DFT results

With r2SCAN+rVV10, we obtain for an inhibitor layer of chlorotrimethylsilane (bound by SiMe3Cl → SiC3H9* + Cl*) on clean (100) surface of TiN (1.78 nm² surface unit cell, packing density 0.6 molecules/nm²) (remark: its electronic state is in doubt) a mean silicon-titanium bond length to the surface of 2.63 Å, a mean q_B of the largest adsorbed fragment of each molecule of -0.41 e and a shift in the slab cell's dipole moment on inhibitor coverage, relative to the uninhibited surface (positive end towards vacuum counted as positive) of -0.88 e Å.